Calculated properties

cubic TaW2Mo (Fm-3m), (110) face / DFT (r2SCAN) / γ_surf: 3.3 J/m2
Ca4SiS2 (Cmmm) / DFT (r2SCAN) / mass per unit volume: 2.12 g/cm³ / E_coh: 4.04 eV atom⁻¹ / N(EF): 0.371 per eV per atom
KRu4Sb12 (Im-3) / DFT (r2SCAN) / mass per unit volume: 7.69 g/cm³ / ΔE vs. competing phases: 9 meV atom⁻¹ / E_coh: 3.58 eV atom⁻¹ / N(EF): 0.89 per eV per atom
BaSnSeS (P21/c), Sb on S's site / the study of a defect (r²SCAN+rVV10, against HSE06's band edges, with one trapped carrier's self-interaction removed) / defect formation enthalpy at mid-gap EF under the growth conditions most favourable to the defect: 0.98 eV
HgGa2Se2S2 (P-4m2) / r²SCAN+rVV10 / average volume per atom: 24 Å³ per atom
orthorhombic Ba6Al2TeO12 (Fmmm) / r²SCAN+rVV10 / mass per unit volume: 6.26 g/cm³ / ΔE vs. competing phases: 48 meV atom⁻¹ / E_coh: 5.60 eV atom⁻¹
tetragonal ZrRu2Si2 (I4/mmm) / DFT (r2SCAN) / K0: 202 GPa
Zr5Al2C3 (R-3m), (0001) surface / DFT (r2SCAN) / γ_surf: 1.9 J/m2
CsAsSeS5 (Pnma) / r²SCAN+rVV10 / elongation of the Wulff polyhedron: 1.06 / flatness of the Wulff construction: 1.13 / weighted surface energy of the Wulff shape: 0.17 J/m2 / ΔEf (5 nm particle): -0.339 eV atom⁻¹
AcSeF (P4/nmm) / hybrid DFT (HSE06) / calculated bandgap energy: 2.5 eV
Mo2O3(AsO4)2 (P4/n) / r²SCAN+rVV10 / magnetic moment: 0.0 μB/atom
orthorhombic ZnAlBO4 (Pnma) / DFT (r2SCAN) / average volume per atom: 9 Å³ per atom
Sc2Hg4Zn (P4/mmm) / DFT-PBEsol / elastic shear modulus: 25 GPa / Young's modulus: 66 GPa
rhombohedral Pb2GaTaO6 (R3) / DFT (r2SCAN) / average volume per atom: 13 Å³ per atom
tetragonal Ti33Ge2Si13 (I422) / DFT (r2SCAN) / K0: 144 GPa
BaCu2O4 (Pnma) / r²SCAN+rVV10 / magnetic moment: 0.0 μB/atom
orthorhombic InO(NO3) (Aem2) / rev-vdW-DF2 / ΔEf: -0.9 eV atom⁻¹
LaHfTaO6 (P212121) / hybrid DFT (HSE06) / high-frequency dielectric constant: 4.23 / lowest zone-center optical phonon frequency: 58 cm^-1 / frequency of the highest optical mode at the Γ point (LO–TO splitting included): 866 cm^-1
hexagonal KWO3F (P-6) / DFT (r2SCAN) / average volume per atom: 16 Å³ per atom
hexagonal NaGeN (P6_3mc) / DFT (r2SCAN) / average volume per atom: 14 Å³ per atom
tetragonal Th2N2Te (I4/mmm) / DFT (r2SCAN) / clamped-ion permittivity ε∞ computed with the r2SCAN functional: 8.49
triclinic KTlAl2As4S10 (P1), (11-1) face / DFT (r2SCAN) (remark: perhaps lowered by a distortion) / γ_surf: 0.4 J/m2
triclinic Be2ZnP6 (P-1) / DFT (r2SCAN) / K0: 86 GPa
rhombohedral Tm3Bi13O24 (R3), element: O, temperature: 1200, vacancies: 2 / PET-OMat, by classical dynamics / log10 O self-diffusivity (or upper limit) in MD simulations with a universal machine-learned force field at T = 1200 K and 2% O-site vacancy concentration: -5.11 cm²/s / log₁₀ O-ion conductivity (or upper bound) at 1200 K with 2% O vacancies from MD with a universal interatomic potential: 0.29 S/cm / activation energy of oxygen self-diffusion with 2% vacancies on the oxygen sublattice from molecular dynamics with a universal machine-learning interatomic potential: 0.51 eV